First-principles data

DFT-PBEsol predicts that the zirconium nickel germanide ZrNiGe (space group P4/nmm) has a bulk modulus B_0 of 159 GPa.
DFT-HSE06 predicts that a neutral vacancy on the S sublattice (site 4 of 7) in cadmium zinc sulfide Cd₃Zn₄S₇ (space group Cm) (28-atom supercell, elemental reference states) (remark: doubtful: it includes the strain energy of another functional's geometry) has an E_form of 2.57 eV.
mBEEF predicts that Sn-site Bi in Zr₆PdSn₂ intermetallic (space group P31m) (sublattice concentration 1/6) has a density of states within about 0.4 eV of the Fermi energy of 0.956 states/eV per atom.
TASK predicts that the copper gold aluminum selenide CuAuAl₂Se₄ (space group I4̄) has a conduction-band effective mass of 0.18 mₑ.
HISS+SOC gives Hg₂CdSeTe₂ (space group Imm2) a calculated band gap of 0.28 eV.
DFT-HSE06 gives the strontium calcium copper fluoride SrCa₂CuF₈ (space group P1̄) a calculated electronic gap between occupied and empty levels of 5.409 eV and a largest on-site spin moment of 0.828 μ_B.
DFT-HSE06 predicts that a neutral Ca antisite on the Sn site (5-fold site) in Ca₂Pt₄AuSn₃ intermetallic (space group P4̄m2) (30-atom supercell, elemental reference states) (remark: doubtful: it includes the strain energy of another functional's geometry) has an E_form of 0.75 eV.
DFT-PBEsol predicts that Zn₂Cd₃S₂Te₃ (112̄0) (space group R3m) (t_film = 4.3 Å) has a surface energy per unit area of 0.19 J/m2.
DFT (LDA) gives a (110)-oriented surface of zirconium titanium nitride Zr₃Ti₂N₅ (space group I4/mmm) (t_film = 8.9 Å) (remark: doubtful: it includes the strain energy of another functional's geometry) a surface energy per unit area of 1.71 J/m2.
mBEEF predicts that In-site Al (site 1 of 5) in GaIn₅P₄Sb₂ (space group Pm) (sublattice concentration 1/10) (remark: doubtful: it includes the strain energy of another functional's geometry) has a substitutional energy of -0.61 eV.
r²SCAN-L predicts that CrPdPt2 (space group P4/mmm) (remark: doubtful: it includes the strain energy of another functional's geometry) has an alloy formation enthalpy from the Pm3̄m parent compounds CrPt₃ and CrPd₃ of -15.07 meV per atom.
DFT-r2SCAN gives a neutral Ta vacancy (site 1 of 4) in Ta4NbMoC3 (space group P3m1) (36-atom cell) an average outward displacement of the defect's nearest neighbors of 0.061 Å and a maximum host-atom displacement Δr_max of 0.089 Å.
DFT-PBEsol predicts that a (112̄0)-oriented surface of silver copper fluoride AgCuF₆ (space group R3̄) (t_film = 13.1 Å) (remark: doubtful) has a largest on-site spin moment of 0.360 μ_B.
DFT-r2SCAN predicts that a (010) surface slab of calcium oxide CaO₃ (thickness ≈ 9 Å, Se substituted for the outermost O) has an EA of 3.96 eV.
vdW-DF2 predicts that Nb-site Sb (13-fold site) in a sheet of niobium selenide Nb₂Se (sublattice concentration 1/16) (remark: doubtful) has a vacuum work function of 4.46 eV.
PET-MAD-S 1.6 (machine-learned potential) gives Mg2Zn3Se5 (space group I-4m2) an atomic volume of 24.1 Å³/atom.